Simulation summary

[DFT (r2SCAN)] K2La4Cu4S9 (C2/m): cell volume per atom = 24 Å³ per atom
[DFT (r2SCAN)] ordered Hf₁.₅Zr₀.₅Cu (#99): density of states at the Fermi energy including spin-orbit interaction = 0.45 per eV per atom, spin-orbit-corrected cohesive energy E_coh = 5.39 eV atom⁻¹
[DFT (r2SCAN)] Li₂CdSiS₄ (#82): distance to the convex hull = 11 meV atom⁻¹, E_coh = 3.72 eV atom⁻¹, density ρ = 2.81 g/cm3 [measured: Li2CdSiS4 (orthorhombic, Pmn21): density = 2.88 g/cm³ (X-ray density)]
[DFT (r2SCAN)] Zr₂RhAl₃ (#194): 4d orbital population per Zr atom (occupied states) = 3.0, EF-referenced center of mass of the occupied Zr 4d partial DOS = -1.83 eV, 4d orbital population per Rh atom (occupied states) = 8.4, EF-referenced center of mass of the occupied Rh 4d partial DOS = -2.86 eV, 3p orbital population per Al atom (occupied states) = 2.3, EF-referenced center of mass of the occupied Al 3p partial DOS = -3.25 eV
[r²SCAN+rVV10] La₆PtAs₂ (#189): density of states at the Fermi energy including spin-orbit interaction = 0.79 per eV per atom
[r²SCAN+U] AgCr2O6 (P-1): stiffness coefficient c24 = -1.3 GPa, stiffness coefficient c25 = -1.9 GPa, stiffness coefficient c26 = 5.4 GPa, stiffness coefficient c34 = 0.2 GPa, stiffness coefficient c35 = 5.6 GPa, stiffness coefficient c36 = -0.2 GPa
[r²SCAN+rVV10] Cs₂NpSe₄ (#139): first-neighbor distance r(Np–Se) = 2.61 Å, first-neighbor distance r(Cs–Se) = 3.65 Å
[r²SCAN shifted to the HSE06 gap] HfTiO4 (I41/a): ordinary index no at 589 nm (E ⊥ c) = 2.31, refractive index nc at 589 nm = 2.14 [measured: HfTiO4 (orthorhombic, Pbcn): refractive index = 2.2 (film, at 550 nm, annealed, XPS Hf:Ti 0.38:0.62), refractive index = 2.08 (film, at 550 nm, as deposited, XPS Hf:Ti 0.48:0.52)]
[r²SCAN+U] Co₂GeF₈ (#2): absolute value of the nuclear quadrupole coupling constant of germanium = 11.3 MHz, position of the highest-frequency peak in the germanium NQR spectrum = 1.87 MHz
[r²SCAN+rVV10] Sr₂AgBi (#123): 4d orbital population per Ag atom (occupied states) = 9.9, EF-referenced center of mass of the occupied Ag 4d partial DOS = -4.62 eV, 6s orbital population per Bi atom (occupied states) = 1.9, EF-referenced center of mass of the occupied Bi 6s partial DOS = -10.50 eV, 6p orbital population per Bi atom (occupied states) = 4.7, EF-referenced center of mass of the occupied Bi 6p partial DOS = -1.86 eV
[DFT (r2SCAN)] CrMnFe₂N (#123): ρλ figure of merit along the worst transport axis = 12.6 ×10⁻¹⁶ Ω m², current spin polarization = 17 %
[DFT (r2SCAN)] Rh4PdPt2 (R-3m): ρλ figure of merit along the worst transport axis = 6.22 ×10⁻¹⁶ Ω m², current spin polarization = -9 %